Simulation summary

Compound  Space group  Theory  Remark  Energy of formation [eV/atom]  experiment
ZnMg5O6  C2/m  PBE  doubtful: it includes the strain energy of another functional's geometry  -2.43  -
K2WCl6  Fm-3m  r2SCAN  -  -1.53  formation enthalpy = -1380 kJ/mol (single crystal, 298 K)
Zn4Be2Te2SSe3  Cm  PBE+D3  doubtful: it includes the strain energy of another functional's geometry  -0.57  -
Ga2NP  R3m  r2SCAN  -  -0.31  -